Simulation summary

Q: What does harmonic transition-state theory on rev-vdW-DF2 give for the reaction Cu(iPr-amd)* → Cu(CH3CH(CH2)NC(CH3)NCH(CH3)CH3)* + H* on Al-terminated θ-CuAl2(001) precovered with 3.8 CH3 per nm² (1.83 nm² cell, iPr-amd: N,N'-diisopropylacetamidinate) (remark: this method missed its lab check on clean surfaces' barriers; the surface itself rearranges; the search may have missed a lower arrangement of the layer; may be too fast, as any rise to the separated fragments isn't counted)?
A: The log10 of the reactive sticking coefficient at 300 °C, neglecting site blocking by the layer is 0.0.

Q: What does harmonic transition-state theory on rev-vdW-DF2 give for the reaction HCOOH* → HCO* + OH* on Ru(0001) precovered with 1.3 PhEt per nm² (1.59 nm² cell, PhEt: ethylbenzene) (remark: this method missed its lab check on clean surfaces' barriers; any barrier to entering the layer is left out)?
A: The log10 of the reactive sticking coefficient at 300 °C, neglecting site blocking by the layer is -0.1.

Task: estimate the harmonic transition-state theory on r2SCAN+rVV10//rev-vdW-DF2 result for the reaction Ir(MeCp)(cod)* → Ir(cyclo[C(CH2)CHCHCHCH])(cod)* + H* on Ir(111) precovered with 0.6 (MeCp) per nm² (1.61 nm² cell, cod: 1,5-cyclooctadiene) (remark: the same calculation in rev-vdW-DF2 missed its lab check on clean surfaces' barriers; any barrier to entering the layer is left out; may be too fast, as any rise to the separated fragments isn't counted).
Answer: log10 of the reactive sticking coefficient at 300 °C, neglecting site blocking by the layer 0.0

Q: What does harmonic transition-state theory on rev-vdW-DF2 give for the elementary step CH₃CH₂OH* → CH₃CHOH* + H* on CH₂CHCHCH₂-covered Mo(110) with 1.8 preadsorbed CH₂CHCHCH₂ per nm² (A = 1.12 nm²) (remark: this method missed its lab check on clean surfaces' barriers; any barrier to entering the layer is left out)?
A: The log10 of the reactive sticking coefficient at 300 °C, neglecting site blocking by the layer is -1.8.

Task: estimate the harmonic transition-state theory on optB88-vdW//rev-vdW-DF2 result for the reaction Rh(acac)3* → Rh(CH3C(O)CHC(CH2)O)(acac)2* + H* on Rh(111) precovered with 3.8 CO per nm² (1.57 nm² cell, acac: acetylacetonate) (remark: the same calculation in rev-vdW-DF2 missed its lab check on clean surfaces' barriers; the barrier may be too high, as the path starts above the reactants' lowest state; any barrier to entering the layer is left out; may be too fast, as any rise to the separated fragments isn't counted).
Answer: log10 of the reactive sticking coefficient at 300 °C, neglecting site blocking by the layer 0.0

Q: What does harmonic transition-state theory on RPBE//rev-vdW-DF2 give for the MoSi₂(101̄1) surface reaction SiHI₃* → SiHI₂* + I* (hexagonal crystal structure, Si-terminated slab) (remark: the saddle is mainly another motion than the bond's breaking; further bonds break past the saddle)?
A: The log10 γ at 300 °C, γ = reaction probability per gas-surface collision is -10.6.

Task: estimate the harmonic transition-state theory on r2SCAN+rVV10//rev-vdW-DF2 result for AlH(CH₃)Cl(ads) → AlH(CH₃)(ads) + Cl(ads) on IrAl(110) with mixed Al/Ir termination (remark: the same calculation in rev-vdW-DF2 missed its lab check on barriers).
Answer: log10 γ at 300 °C, γ = reaction probability per gas-surface collision 0.0